DFT results

Task: estimate the DFT-r2SCAN result for the orthorhombic dicalcium germanide(101) surface (Pnma, No. 62) (CaGe termination above Ca, from the bulk band edges).
Answer: ionization potential (IP) 3.15 eV